Computed values

| Compound | System | Theory | Remark | Ionisation energy [eV] |
|---|---|---|---|---|
| Pt<sub>3</sub>SeS<sub>5</sub> | 2D form, +2.25% biaxial strain in its plane | RPBE | doubtful | 6.1 |
| ordered GeSe<sub>0.5</sub>Te<sub>0.5</sub> | 2D form, +2% uniaxial strain in its plane, at right angles to a shortest lattice vector | DFT (LDA) | - | 4.5 |